Calculated properties

DFT-LDA gives Cl substituting for S (next to 3 In) in InGa3Se2S2 (space group P3m1) (1 in 8) (remark: doubtful) a total magnetic moment per cell of 0.000 μB and a largest single-site spin moment (m_max) of 0.000 μB.
PW91 predicts that carbon substituting for nitrogen (CN) (site 3 of 4) in Ga4ScYN6 (space group Cm, No. 8) (C doping level: 16.7%) (remark: doubtful) has a total magnetic moment per cell of 0.281 μB and a largest single-site spin moment (m_max) of 0.063 μB.